Q: What does r²SCAN give for Ce3YS4 (Pm-3m, cubic)?
A: The magnetic moment is 0.00 μB/atom.

Task: estimate the r²SCAN result for Ba6RhPt (R-3, rhombohedral).
Answer: field gradient Vzz (Ba) -7.43 ×10²¹ V/m², field gradient's asymmetry (Ba) 0.34, quadrupole coupling size (Ba) 42.4 MHz, highest NQR line (Ba) 21.6 MHz, field gradient Vzz (Rh) -0.19 ×10²¹ V/m² and field gradient's asymmetry (Rh) 0.00